DFT results

diffusion of Be along the Rh(111)–α-quartz SiO₂(0001) coincidence boundary, SiO₂ being O-terminated, matched at 13:4 surface cells, rotated by 13.9°, SiO2 strained by -1.5% and -1.5% by r2SCAN meta-GGA (remark: this method missed its lab check; an idealized interface) → substitutional beryllium energy relative to the most stable beryllium state there 1.37 eV, energy of the Be interstitial/interstitialcy relative to the lowest-energy Be configuration there 0.00 eV
Be diffusion along the coincidence interface of Rh(111) with Al-terminated α-Al₂O₃(0001), matched at 3:1 surface cells, rotated by 30°, Al2O3 strained by -2.2% and -2.2% by GGA-PBEsol (remark: the same calculation in r2SCAN missed its lab check; an idealized interface; the cell's two interfaces act on each other across the thin layer) → substitutional beryllium energy relative to the most stable beryllium state there 1.26 eV, energy of the Be interstitial/interstitialcy relative to the lowest-energy Be configuration there 0.00 eV